Simulation summary

Task: estimate the r²SCAN result for MgAl₃ in P4/mmm.
Answer: crystal density 2.52 g cm⁻³, ΔE vs. competing phases 29 meV/atom, E_coh per atom 3.10 eV atom⁻¹ and DOS at EF 0.37 per eV per atom

Task: estimate the r2SCAN+rVV10 result for InAsSe₃ in C2/m.
Answer: crystal density 5.68 g cm⁻³, ΔE vs. competing phases 9 meV/atom and E_coh per atom 3.16 eV atom⁻¹

Task: estimate the r²SCAN result for iron(II) telluride in Cmme.
Answer: crystal density 5.70 g cm⁻³, ΔE vs. competing phases -86 meV/atom and E_coh per atom 3.60 eV atom⁻¹
In experiments on FeTe (P4/nmm), the cohesive energy is 650 kJ/mol, or 3.37 eV per atom (heats of formation). In experiments on FeTe (tetragonal, P4/nmm), the density is 6.8 g/cm³ (298 K).

Q: What does r²SCAN give for Sc₃AgO in Pm3̄m?
A: The crystal density is 5.08 g cm⁻³, the ΔE vs. competing phases is 38 meV/atom, the E_coh per atom is 5.00 eV atom⁻¹ and the DOS at EF is 0.75 per eV per atom.

Q: What does r²SCAN give for Ta₉Ir₈AuGa₂Si₇ in I4̄m2?
A: The crystal density is 12.99 g cm⁻³, the ΔE vs. competing phases is 50 meV/atom and the E_coh per atom is 7.04 eV atom⁻¹.

Q: What does r²SCAN give for Ga₄ON₃ in P4̄3m?
A: The crystal density is 5.90 g cm⁻³, the ΔE vs. competing phases is 230 meV/atom, the E_coh per atom is 4.27 eV atom⁻¹ and the DOS at EF is 0.18 per eV per atom.

Q: What does r²SCAN give for Mg₈Ni₃Mn₂O₁₃ in P1?
A: The crystal density is 4.65 g cm⁻³, the ΔE vs. competing phases is 49 meV/atom and the E_coh per atom is 5.11 eV atom⁻¹.

Task: estimate the r2SCAN+rVV10 result for Ga₂Sb₂Te₅ in P3̄m1.
Answer: crystal density 5.88 g cm⁻³, ΔE vs. competing phases 13 meV/atom and E_coh per atom 2.91 eV atom⁻¹

Task: estimate the r²SCAN result for CrMnSi₄ in P4/mmm.
Answer: crystal density 5.24 g cm⁻³, ΔE vs. competing phases 17 meV/atom, E_coh per atom 4.47 eV atom⁻¹ and DOS at EF 0.08 per eV per atom

Q: What does r²SCAN give for Pd₂Te in Pnma?
A: The crystal density is 9.89 g cm⁻³, the ΔE vs. competing phases is 30 meV/atom, the E_coh per atom is 3.80 eV atom⁻¹ and the DOS at EF is 0.49 per eV per atom.

Task: estimate the HSE result for Ni₂InO₄ in R3̄m.
Answer: crystal density 6.42 g cm⁻³ and ΔE vs. competing phases 114 meV/atom

Q: What does r²SCAN give for Ir2Pt6BeSi3 in Cmmm?
A: The crystal density is 15.52 g cm⁻³, the ΔE vs. competing phases is 1 meV/atom, the E_coh per atom is 6.24 eV atom⁻¹ and the DOS at EF is 0.32 per eV per atom.

Q: What does r²SCAN give for Si₁₂C₁₃P in I4̄?
A: The crystal density is 3.27 g cm⁻³, the ΔE vs. competing phases is 44 meV/atom, the E_coh per atom is 6.32 eV atom⁻¹ and the DOS at EF is 0.07 per eV per atom.

Q: What does r2SCAN+rVV10 give for Pt₂InAs in P6̄m2?
A: The crystal density is 12.83 g cm⁻³, the ΔE vs. competing phases is 154 meV/atom, the E_coh per atom is 4.91 eV atom⁻¹ and the DOS at EF is 0.38 per eV per atom.

Q: What does r²SCAN give for MoRhSi in Pnma?
A: The crystal density is 9.01 g cm⁻³, the ΔE vs. competing phases is 43 meV/atom, the E_coh per atom is 5.83 eV atom⁻¹ and the DOS at EF is 0.25 per eV per atom.

Q: What does r2SCAN+rVV10 give for InSi₂P in Pca2₁?
A: The crystal density is 3.74 g cm⁻³ and the E_coh per atom is 4.09 eV atom⁻¹.